Simulation summary

formula & space group & system & theory & remark & isotropic ⁷³Ge hyperfine constant [MHz] & anisotropic ⁷³Ge hyperfine coupling constant b (A∥ = a + 2b) [MHz] \\
\hline
diamond-cubic Ge & Fd-3m & Al on Ge's site next to N on Ge's site, at the measured lattice, charge -1, spin 1/2, about Cs symmetry, nucleus: Ge with 4 Ge at 2.44 to 2.45 Å, 2.45 Å from the atom with the most spin, mean of 2 alike & PBEsol on HSE06 geometries & this charge is never the stable one; the isotropic part lacks core polarization & -4.54 & -1.56 \\